First-principles data

film of Al₃Ca on amorphous Al₂O₃
functional: r2SCAN with HSE06 band edges
remark: a learned potential made the glass; doubtful
p-type barrier height: 4.973 eV

tetragonal InGaP₂(100) [zincblende (110)]/tetragonal AgAlSe₂(110) heterojunction, fit 2
functional: r2SCAN+rVV10 with dielectric-dependent hybrid r2SCAN band edges
remark: this method missed its lab check
valence band offset of InGaP₂ with respect to AgAlSe₂: 1.00 eV
conduction band offset of InGaP₂ with respect to AgAlSe₂: 0.12 eV